pristine TiN(100), reaction C2F3O2* + H2 → CF3COOH + H* at a full inhibitor layer of CF3COOH (bound by CF3COOH → C2O2F3* + ½ H2; 5.6 per nm²), at a gas pressure of 10 Pa, in a 1.78 nm² simulation cell by transition-state theory on optB88-vdW//r2SCAN+rVV10 (remark: r2SCAN+rVV10 missed its lab check on layers' densities and losses; a higher saddle may lie on the way; the loss may only thin the layer) -> log10(r_net / s⁻¹) per site at 150 °C, competing reactions neglected -26.5, log10(r_net / s⁻¹) per site at 250 °C, competing reactions neglected -19.7, log10(r_net / s⁻¹) per site at 350 °C, competing reactions neglected -15.2, log10(r_net / s⁻¹) per site at 450 °C, competing reactions neglected -11.9
clean Cu(111) surface, tricarbonyl(trimethylenemethane)ruthenium adsorbed on a full inhibitor layer of HCOOH (bound by HCOOH → CHO2* + ½ H2; 6.7 per nm²), lateral cell area: 1.48 nm² by optB88-vdW//r2SCAN+rVV10 (remark: not checked against measurements) -> adsorption energy of the intact molecule, negative when bound -0.62 eV
a-HfO₂ with a surface OH coverage of 6.7 per nm², reaction [C6H6N]* + HfCpCl3 → Cl* + [C6H6N]Hf(C5H5)Cl2 (HfCpCl3 = trichloro(cyclopentadienyl)hafnium) at a full inhibitor layer of aniline (bound by aniline + OH* → C6H6N* + H2O; 4.2 per nm²), at a gas pressure of 10 Pa, in a 1.19 nm² simulation cell by transition-state theory on ωB97M-V//r2SCAN+rVV10 (remark: not checked against measurements; one patch of a glass that a learned potential made; with estimated vibrations) -> activation energy of the reaction from the adsorbed state, from the local Arrhenius slope at 250 °C 1.12 eV, log10 of the rate constant from the adsorbed state in s⁻¹ at 250 °C 0.3, log10 kr (reverse reaction, kr in s⁻¹) at 250 °C 0.1, Ea,des of the gaseous product at 250 °C (Arrhenius) 0.92 eV, log10(k_des/s⁻¹) of the gaseous product at 250 °C 11.2, decadic logarithm of the reaction probability per incident molecule at 250 °C -11.9
amorphous SiO2 with 4.1 OH per nm², Mo(CO)6 adsorbed on a full inhibitor layer of (dimethylamino)dimethyl(octyl)silane (bound by SiMe2(nOct)(NMe2) + H* → SiC10H23* + C2H7N; 2.8 per nm²), less one molecule per cell,, 1.45 nm² cell, gas at 10 Pa by transition-state theory on HSE06-D3(BJ)//r2SCAN+rVV10 (remark: not checked against measurements; a better pose may have been missed; one patch of a glass that a learned potential made; the reference layer relaxed to a lower form; the slab has a lower form; with estimated vibrations) -> log₁₀ of the equilibrium fractional surface coverage of the undissociated molecule at 250 °C, reactions excluded -8.0
β-Si3N4(0001) with 6.0 OH and 6.0 NH per nm², carrying the product of O-H* + Ru(EtCp)(NC4H4) → O-Ru(EtCp)* + pyrrole, reaction Ru(EtCp)* + H2 → RuH* + EtCpH, at a gas pressure of 10 Pa, in a 1.50 nm² simulation cell by transition-state theory on rev-vdW-DF2//r2SCAN+rVV10 (remark: not checked against measurements; a spin crossing wasn't calculated; other bonds change too; the saddle may be that of another motion; the slab has a lower form; with estimated vibrations) -> log10(r_net / s⁻¹) per site at 150 °C, competing reactions neglected -39.5, log10(r_net / s⁻¹) per site at 250 °C, competing reactions neglected -31.5, log10(r_net / s⁻¹) per site at 350 °C, competing reactions neglected -26.0, log10(r_net / s⁻¹) per site at 450 °C, competing reactions neglected -22.0
clean Ru(0001) surface, reaction Ru(acac)2(CO)2 → Ru(acac)2(CO)* + CO* (Ru(acac)2(CO)2 = bis(acetylacetonato)dicarbonylruthenium) at a full inhibitor layer of acetic acid (bound by AcOH → C2H3O2* + ½ H2; 7.6 per nm²), less one molecule per cell,, at a gas pressure of 10 Pa, in a 1.57 nm² simulation cell by transition-state theory on optB88-vdW//r2SCAN+rVV10 (remark: not checked against measurements; a higher saddle may lie on the way; from a constrained structure, not a true saddle; the inhibitors move aside, over an unknown barrier; the product can fall back, so it assumes a further step that takes 1 s; the top may be a constrained point on the way into the layer; with estimated vibrations) -> log10(r_net / s⁻¹) per site at 150 °C, competing reactions neglected -23.3, log10(r_net / s⁻¹) per site at 250 °C, competing reactions neglected -21.8, log10(r_net / s⁻¹) per site at 350 °C, competing reactions neglected -20.8
bare W(110), reaction [C4H9S]* + Si(OH)(OtBu)3 → OH* + [C4H9S]Si(OtBu)3 (Si(OH)(OtBu)3 = tris(tert-butoxy)(hydroxy)silane) at a full inhibitor layer of butanethiol (bound by BuSH → C4H9S* + ½ H2; 6.1 per nm²), less one molecule per cell,, 1.48 nm² cell, gas at 10 Pa by transition-state theory on rev-vdW-DF2//r2SCAN+rVV10 (remark: not checked against measurements; a surface atom is drawn up, over an unknown barrier; an inhibitor lifts off the surface, over an unknown barrier; from a constrained structure, not a true saddle; the final products' energy is unknown; the reference layer relaxed to a lower form; with estimated vibrations) -> log10(r_net / s⁻¹) per site at 150 °C, competing reactions neglected -106.7, log10(r_net / s⁻¹) per site at 250 °C, competing reactions neglected -87.2, log10(r_net / s⁻¹) per site at 350 °C, competing reactions neglected -73.9
a-InGaZnO₄ with a surface OH coverage of 6.9 per nm², reaction O-H* + HfCp(NMe2)3 → O-Hf(C5H5)(NMe2)2* + HNMe2 (HfCp(NMe2)3 = (cyclopentadienyl)tris(dimethylamido)hafnium), at a gas pressure of 10 Pa, in a 1.16 nm² simulation cell by transition-state theory on rev-vdW-DF2//r2SCAN+rVV10 (remark: this method missed its lab check on sticking probabilities; a lower path may exist; one patch of a glass that a learned potential made; the slab has a lower form; with estimated vibrations) -> log10(r_net / s⁻¹) per site at 150 °C, competing reactions neglected 1.6, log10(r_net / s⁻¹) per site at 250 °C, competing reactions neglected 3.5, log10(r_net / s⁻¹) per site at 350 °C, competing reactions neglected 2.8, log10(r_net / s⁻¹) per site at 450 °C, competing reactions neglected 1.6
amorphous Al₂O₃ at an OH density of 7.2 nm⁻², with the O-Ru(C₅H₅)* product of RuCp2 + O-H* → O-Ru(C₅H₅)* + CpH, reaction Ru(C5H5)* + H2 → RuH* + CpH, lateral cell area: 1.11 nm² by r2SCAN+rVV10 (remark: not checked against measurements; a bond of the adsorbed molecule is much longer than in the gas; a lower path may exist; one patch of a glass that a learned potential made; the slab has a lower form) -> barrier height measured from the adsorbed state 1.31 eV
native cobalt oxide, modelled as wurtzite CoO(0001) with 5.7 bridging OH/nm², reaction O-H* + Ru(EtCp)2 → O-Ru(EtCp)* + EtCpH (Ru(EtCp)2 = bis(ethylcyclopentadienyl)ruthenium) at a full inhibitor layer of (dimethylamino)trimethylsilane (bound by SiMe3(NMe2) + H* → SiC3H9* + C2H7N; 2.8 per nm²), lateral cell area: 1.40 nm² by HSE06-D3(BJ)//r2SCAN+rVV10 (remark: not checked against measurements; from a constrained structure, not a true saddle) -> apparent activation energy relative to the separated reactants 5.51 eV, barrier height measured from the adsorbed state 6.16 eV, ETS(inhibited) − ETS(uninhibited), each at its best site 4.34 eV